{"compound": "(100)-oriented tetragonal NiRhP surface", "space_group": "P4/nmm, no. 129", "system": "no spin", "method": "r2SCAN+rVV10", "surface energy σ [J/m²]": 2.2}
{"compound": "CaNiPtSi2", "space_group": "I4mm", "system": "(001) surface, no spin", "method": "r2SCAN meta-GGA", "surface energy σ [J/m²]": 1.3}